First-principles data

formula & symmetry & case & functional & remark & result \\
\hline
sinoite (Si2N2O) & - & V_O, charge +1, spin 1/2, about Cs symmetry, nucleus: N with 3 Si at 1.69 to 1.75 Å, 1.69 Å from the atom with the most spin, mean of 2 alike, the lower in isotropic coupling's size of 2 such & hybrid DFT (HSE06) & this charge is never the stable one & principal component of A(¹⁴N) with the smallest absolute value 9.96 MHz; ¹⁴N principal hyperfine coupling constant (middle by magnitude) 10.1 MHz; ¹⁴N hyperfine A-tensor eigenvalue with the largest absolute value 18.5 MHz; core spin-polarisation contribution to the ¹⁴N Fermi contact term -2.55 MHz \\
amorphous InGaZnO4 (a-InGaZnO4) & - & O atom (bonded to 3 In and 1 Ga; 2.75 Å from the defect) at an O vacancy holding one H (charge -1; as H on metal; the missing O was bonded to 3 In and 1 Ga; nearest metals In at 2.1 Å, In at 2.3 Å, Ga at 2.4 Å, In at 2.6 Å and Ga at 3.7 Å) & DFT (r2SCAN) & such values missed their lab check; a learned potential made the glass; metals trap two of the electrons, and in HSE06 such forms are almost never as stable as charge +1 & nuclear quadrupole coupling constant C_Q of ¹⁷O -2.65 MHz; asymmetry parameter η of the electric field gradient tensor 0.62 \\
the reaction BO* → B* + O* on Si-terminated tetragonal MoSi2(112) & - & - & harmonic transition-state theory on optB88-vdW//rev-vdW-DF2 & the same calculation in rev-vdW-DF2 missed its lab check on barriers; a lower path, on which other bonds change too, may exist & log10 of the rate constant of the forward reaction in s⁻¹ at 200 °C -5.0; log10 of the rate constant of the forward reaction in s⁻¹ at 300 °C -1.8; log10 of the rate constant of the forward reaction in s⁻¹ at 400 °C 0.4 \\
pristine Ru(0001) & - & reaction Ru(dmbd)(CO)3 → Ru(dmbd)(CO)2* + CO* (Ru(dmbd)(CO)3 = tricarbonyl(2,3-dimethylbutadiene)ruthenium) at a full inhibitor layer of butylphosphonic acid (bound by BuPO3H2 → PC4H10O3* + ½ H2; 5.7 per nm²), 1.57 nm² cell & rev-vdW-DF2//r2SCAN+rVV10 & not checked against measurements; a surface atom is drawn up, over an unknown barrier; includes a rearrangement of the surface; other bonds change too; the reference layer relaxed to a lower form; the top may be a constrained point on the way into the layer & ΔE_TS (vs. separated reactants) 5.52 eV \\
cubic AlHfAu2 & No. 225 & r2SCAN structure & r2SCAN with spin–orbit coupling & the lattice has imaginary phonons at 295 K in one or more functionals & ⟨v_F⟩ 9.44 ×10⁵ m/s \\
reaction cyclo[C(CH3)(O)CHCHCHCHCH]* → PhMe* + O* on Mo(110) & - & - & rev-vdW-DF2 & - & C–O distance in the transition state, breaking bond 1.74 angstrom; absolute value of the transition-state imaginary frequency, frozen slab 330 1/cm; q_Bader(ads) at the TS -1.75 e; ΔE_ZPE‡ for the forward reaction -0.05 eV \\
amorphous SiO2 with 4.1 Si-CH3 per nm² & - & Cl atom (bonded to Ta; Cl-Ta 2.31 Å; one of 4 alike) of intact adsorbed TaCl5, coverage 0.69 per nm² & PBEsol ΔSCF on r2SCAN+rVV10 geometries & its lab check passed, but had no case like this; one small patch, and a learned potential made the glass & Cl 2p3/2 BE (vs. E_vac of the adsorbate-free surface, one-point calibration to experiment) 204.11 eV \\
AlCl3 adsorbed on Ge(100)-(2×1) with one OH and one H per dimer, all OH on the same side of the row & - & coverage 0.78 per nm², intact & r2SCAN+rVV10 & not checked against measurements; counts from the monomer, though the vapour can be largely dimers & adsorption energy, negative when adsorption is favourable -2.37 eV \\
NMe3 adsorbed on Si(100)-(2×1), with one H on each dimer atom & - & coverage 0.85 per nm², intact & r2SCAN+rVV10 & - & shortest non-bonded adsorbate H to surface H distance 2.27 angstrom \\
a-HfO2 (6.7 OH/nm²) & - & reaction O-H* + Ru(EtCp)2 → O-Ru(EtCp)* + EtCpH (Ru(EtCp)2 = bis(ethylcyclopentadienyl)ruthenium) at a full inhibitor layer of butanethiol (bound by BuSH + OH* → C4H9S* + H2O; 3.3 per nm²), 1.19 nm² cell & ωB97M-V//r2SCAN+rVV10 & not checked against measurements; one patch of a glass that a learned potential made & energy change of reaction from isolated reactants to adsorbed products 0.44 eV \\
gaseous Nb(O)H & - & name: hydridooxoniobium & r2SCAN-D4//ωB97X-D3(BJ) & the singlet is spin-contaminated, so the true gap is probably about twice this & ΔE_elec(singlet − triplet) 0.22 eV \\
cubic BAs & No. 216 & W_B & DD-RSH-CAM & - & closest tungsten–boron distance, charge state +1 2.09 angstrom; W displacement from the ideal lattice site, charge state +1 2.05 angstrom; closest tungsten–boron distance, charge state 0 2.10 angstrom; W displacement from the ideal lattice site, charge state 0 2.04 angstrom; closest tungsten–boron distance, charge state -1 2.10 angstrom; W displacement from the ideal lattice site, charge state -1 2.06 angstrom \\